DFT (LDA) gives a (10-10)-oriented slab of Al₃Ga₂IrSc₃ (approximately 12 Å thick, indexed in the ordered unit cell, with Si on the outermost Ga sites) a density of states within about 0.2 eV of the Fermi level of 0.513 states/eV per atom.
r²SCAN+SOC predicts that the (110) surface of Al₄PdSi [I4₁/amd, No. 141] (6.3 Å slab) has a density of states within about 0.2 eV of the Fermi level of 0.329 states/eV per atom.
DFT-PBEsol gives the (110) surface of Mo₃Ti₄ [C2/m, No. 12] (8.0 Å slab) a density of states within about 0.2 eV of the Fermi level of 1.243 states/eV per atom.
DFT-r2SCAN predicts that InAu₂Pd [I-4m2, No. 119] has a density of states within about 0.2 eV of the Fermi level of 0.369 states/eV per atom and a mean Fermi velocity of 9.382 10⁵ m/s.
DFT-HSE06 gives In₂V₃HfC₂ [P3m1, No. 156] a density of states within about 0.2 eV of the Fermi level of 0.428 states/eV per atom.
DFT-r2SCAN gives the (001) surface of AlCu₅Ni₆ [Immm, No. 71] (5.3 Å slab) a density of states within about 0.2 eV of the Fermi level of 1.019 states/eV per atom.
vdW-DF-cx predicts that the (10-11) surface of Cu₅Ag₂ [R-3m, No. 166] (11.5 Å slab) has a density of states within about 0.2 eV of the Fermi level of 0.299 states/eV per atom.
DFT-PBEsol predicts that the (110) surface of SrSc4Zn5 [P4/mmm] (4.8 Å film) has a density of states within about 0.2 eV of the Fermi level of 1.372 states/eV per atom.
BEEF-vdW gives the (101) surface of Nb4VRu [P4/mmm] (9.0 Å film) a density of states within about 0.2 eV of the Fermi level of 0.962 states/eV per atom.
DFT-PBEsol gives the (100) surface of Ag₈AuPt₂ [C2/m, No. 12] (21.0 Å slab) a density of states within about 0.2 eV of the Fermi level of 0.346 states/eV per atom.
DFT-PBEsol predicts that the (010) surface of Ag₃Au₂ [Immm, No. 71] (4.1 Å slab) has a density of states within about 0.2 eV of the Fermi level of 0.338 states/eV per atom.
DFT (LDA) predicts that the (110) surface of Ni₂ScSb [Fm-3m, No. 225] (8.7 Å slab) (remark: doubtful) has a density of states within about 0.2 eV of the Fermi level of 0.505 states/eV per atom.